Q: What does LDA give for VWGe2Si2 (space group Amm2)?
A: The electronic density of states near the Fermi level (within about 0.2 eV) is 0.350 states/eV per atom.

Q: What does PBEsol give for a two-dimensional structure of GaAs (remark: doubtful)?
A: The electronic density of states near the Fermi level (within about 0.2 eV) is 0.066 states/eV per atom.

Task: estimate the PBEsol result for FeVO<sub>3</sub> (space group R3c) (under biaxial strain of +3% in the (0001) plane) (remark: doubtful).
Answer: electronic density of states near the Fermi level (within about 0.2 eV) 0.635 states/eV per atom, spin polarization P close to the Fermi level -100 %, maximum local spin moment 3.640 Bohr magnetons, E(ε) − E(0) 15.02 meV/atom and ⟨σ<sub>∥</sub>⟩ (tension positive) 8.254 GPa

Task: estimate the r²SCAN+rVV10 result for Cu<sub>3</sub>Ag<sub>3</sub>Sn<sub>2</sub> (space group P4mm) (remark: doubtful).
Answer: electronic density of states near the Fermi level (within about 0.2 eV) 0.312 states/eV per atom